Calculated properties

Formula & Symmetry & Case & Theory & Maximum PM-phase persistent d-shell moment [Bohr magnetons] & Maximum equal-time d-shell moment [Bohr magnetons] \\
\hline
Rb2LiCrI6 & P-3m1 & -0.75% biaxial strain in the (0001) plane & PBEsol+DMFT & 3.330 & 3.516 \\